Calculated properties

CuZn(SeO₃)₂ [#14]
functional: r2SCAN+U
net spin moment: 0.1 Bohr magnetons per atom

AgPt₂S₄ [#10]
functional: r2SCAN
elastic modulus c11: 148 GPa
elastic modulus c12: 64.0 GPa
elastic modulus c13: 66.4 GPa
elastic modulus c22: 154 GPa
elastic modulus c23: 62.9 GPa
elastic modulus c33: 136 GPa

La8Co2Ru [C2/m]
functional: r2SCAN
Im ε_inter at ħω = 3 eV: 12
Im ε_inter at ħω = 5 eV: 5.5

Sr3In2Ga4 [C2/m]
functional: r2SCAN
wavelength at the reflectance minimum: 510 nm
reflectance R(λ_dip): 36 %

C₂₆H₂₂MnN₁₂ [#2]
functional: r2SCAN+rVV10
bulk modulus B_0: 14 GPa

Hf₃FeB₇ [#63]
functional: r2SCAN
abs(m_spin) on Fe (SOC): 1.18 μ_B

Sr₂Pt₃GaAl₄ [#115]
functional: r2SCAN
Pt 5d orbital occupancy per atom: 9.2
mean energy of the filled platinum 5d states measured from the Fermi level: -3.69 eV
Ga 4s orbital occupancy per atom: 1.1
mean energy of the filled gallium 4s states measured from the Fermi level: -6.77 eV
Ga 4p orbital occupancy per atom: 2.5
mean energy of the filled gallium 4p states measured from the Fermi level: -3.22 eV

InHf4Te8 [R-3m]
functional: r2SCAN+rVV10
ε′(633 nm): 1.9
imaginary part of the relative permittivity at 633 nm: 11

Cs₂Li₂TeSe [#99]
functional: HSE06
calculated band gap: 3.1 eV

RbCuNpS₃ [#63]
functional: r2SCAN
abs(m_spin) on Np (SOC): 2.82 μ_B
total spin magnetic moment with spin-orbit coupling: 2.88 μB per formula unit

Tl6WCl12 [R-3]
functional: r2SCAN+rVV10
ΔH_f: -1.1 eV atom⁻¹

LuGaTeO₆ [#149]
functional: r2SCAN
V/N: 12 Å³/atom

ScNi2Al [P63/mmc]
functional: r2SCAN
absolute value of the nuclear quadrupole coupling constant of nickel: 8.85 MHz
frequency of the uppermost Ni NQR line: 4.42 MHz
principal component of the electric field gradient at the aluminum site: -2.41 ×10²¹ V/m²
quadrupole asymmetry parameter for aluminum: 0.00
absolute value of the nuclear quadrupole coupling constant of aluminum: 8.53 MHz
frequency of the uppermost Al NQR line: 2.56 MHz

FrCrMo₂O₈ [#164]
functional: r2SCAN+U
valence-band separation E_v1 − E_v2 within the VBM spin channel: 0.04 eV

RbYbGaTe₃ [#63]
functional: r2SCAN+rVV10
calculated band gap including spin-orbit coupling: 0.00 eV

YCdInS₄ [#74]
functional: HSE06
calculated direct band gap: 2.14 eV
calculated band gap including spin-orbit coupling: 2.13 eV

YMn₅Ge₃ [#63]
functional: r2SCAN
V/N: 17 Å³/atom

Na₂LaIrH₈ [#164]
functional: r2SCAN
ab-plane effective electron mass: 1.3 m_0
electron effective mass along [001]: 0.57 m_0

Ba₂Mg₃GaSn₄ [#115]
functional: r2SCAN
mean imaginary dielectric constant ε₂ due to interband transitions at wavelengths of 800 to 2500 nm: 14

Hf₂FeRu [#123]
functional: r2SCAN
ħω_p: 3.53 eV
rms band velocity at the Fermi level: 5.31 ×10⁵ m/s
bulk resistivity × electron mean free path: 22.6 ×10⁻¹⁶ Ω m²
minimum plasma frequency: 3.27 eV
ħω_p (max): 4.01 eV
product of resistivity and electron mean free path along the most favourable axis: 18.2 ×10⁻¹⁶ Ω m²

PdGeO4 [C2/m]
functional: r2SCAN+rVV10
conduction-band effective mass at 2° from the c axis: 0.49 m_0
b-axis electron effective mass: 1.3 m_0
m_e* (2° from a*): 44 m_0

CuMgInF₆ [#102]
functional: r2SCAN
Im ε_inter at ħω = 3 eV: 0.01
Im ε_inter at ħω = 5 eV: 0.08

La2Pt4Ga3As [P-4m2]
functional: r2SCAN
Im ε_inter at ħω = 0.5 eV: 84
Im ε_inter at ħω = 0.75 eV: 51
Im ε_inter at ħω = 1 eV: 40
Im ε_inter at ħω = 1.25 eV: 27
Im ε_inter at ħω = 1.5 eV: 20
Im ε_inter at ħω = 2 eV: 13

ZrGa₂Al [#119]
functional: r2SCAN
absolute value of the nuclear quadrupole coupling constant of aluminum: 5.00 MHz
frequency of the uppermost Al NQR line: 1.50 MHz